DFT results

Within rev-vdW-DF2//r2SCAN+rVV10, the reaction PH2* → PH* + H* (decomposition of an adsorbed fragment; the group's H moves to a surface Si atom that is two bonds from its site, and its P atom bonds to a surface Si atom that is two bonds from its site) at the two atoms of one dimer (Si-PH2 and Si-H) on otherwise clean Si(001)-2×1, strained by +3.0% in its plane (2.51 nm² cell) (remark: not checked against measurements; a bare dimer is flat rather than buckled in some state; a structure isn't fully relaxed; its electronic state is in doubt; on this stretched face a flat dimer may be lower) is found to have a ΔrE of -0.12 eV.
the reaction C2H4* + O* → CH2CH* + OH* on the Mo(110) surface was studied in r2SCAN+rVV10//rev-vdW-DF2 (remark: not checked against measurements), where its energy of reaction with all species adsorbed separately equals 0.65 eV.
Within RPBE//rev-vdW-DF2, conversion of surface-bound cyclo[CCH(O)CH2CH2CCHCH2CH2] to cyclo[CCH(O)CH2CH2CCHCH2CH] by O adatoms, with OH* as co-product, on Rh(211) (remark: not checked against measurements) is found to have an energy of reaction with all species adsorbed separately of -0.61 eV.
The reaction Mo(CO)6 → MoC6O6* (in which its C bonds to the surface's O) on hydroxylated m-ZrO2(-111) slab carrying 4.5 bridging OH per nm² (lateral cell area: 1.33 nm²) was studied in ωB97M-V//r2SCAN+rVV10 (remark: not checked against measurements), where its reaction energy with the products still adsorbed, referenced to the separated reactants equals -0.42 eV.
the surface reaction CH2CH_ads → CH2C_ads + H_ads on single-crystal Ni(111) was studied in r2SCAN+rVV10//rev-vdW-DF2 (remark: not checked against measurements), where its energy of reaction with all species adsorbed separately equals -0.26 eV.
Within RPBE//rev-vdW-DF2, surface decomposition of Al(C2H5)F* to Al(C2H5)* + F* on the Al termination of Al3Ti(110) (remark: this method puts whole depositions too far uphill) is found to have an energy of reaction with all species adsorbed separately of 0.38 eV.
surface decomposition of SiH2Cl* to SiHCl* + H* on the Si termination of TaSi2(10-12) was studied in RPBE//rev-vdW-DF2 (remark: not checked against measurements), where its energy of reaction with all species adsorbed separately equals -0.24 eV.
the dissociation of adsorbed SiH3SiH2SiH2 into adsorbed SiH2SiH2 and SiH3 on the Si-terminated NiSi2(111) surface was studied in r2SCAN+rVV10//rev-vdW-DF2 (remark: not checked against measurements), where its energy of reaction with all species adsorbed separately equals -1.06 eV.
Within rev-vdW-DF2, the dissociation of adsorbed CH3CH2CH2 into adsorbed CH3CHCH2 and H on the Al/Ni-terminated NiAl(110) surface (remark: not checked against measurements) is found to have an energy of reaction with all species adsorbed separately of 0.05 eV.
The reaction Ge2H6 → Ge2H5* + H* (with the H going to the surface's N, opening one of the surface's Si-N bonds) on NH2/NH-terminated amorphous Si3N4 (4.3 NH2/nm², 4.3 NH/nm²) (lateral cell area: 1.16 nm²) was studied in rev-vdW-DF2//r2SCAN+rVV10 (remark: not checked against measurements; its edge-sharing tetrahedra may be unusually reactive; one patch of a glass that a learned potential made; the slab has a lower form), where its reaction energy with the products still adsorbed, referenced to the separated reactants equals -0.08 eV.
The reaction aniline → C6H7N* (in which its C bonds to the surface's O) on Ru(0001) with O adatoms occupying 25% of the hcp hollow sites in a (2×2) array (lateral cell area: 1.01 nm²) was studied in r2SCAN+rVV10 (remark: not checked against measurements), where its ΔEr for forming the adsorbed products from the non-interacting reactants, with the surface annealed equals -1.77 eV.
Within rev-vdW-DF2 on r2SCAN+rVV10 geometries, the reaction Si-O + HF → Si-F + H-O of one molecule with one Si-O bond in Si32P4O74 model of phosphosilicate glass with one phosphorus atom per eight silicon atoms (attack on Si bonded to 4 O, cleaving one typical 1.6 Å bond to O that bridges 2 Si at 156°) (remark: the same calculation in r2SCAN+rVV10 missed its lab check on reaction energies; the glass is a bond-switching model) is found to have a ΔrE relative to the infinitely separated molecule and glass, negative if exoergic of 0.17 eV.